AlSb(BO$_3$)$_2$ in C2, element: B | r2SCAN meta-GGA | mean screening shift of B 1s: 3.06 eV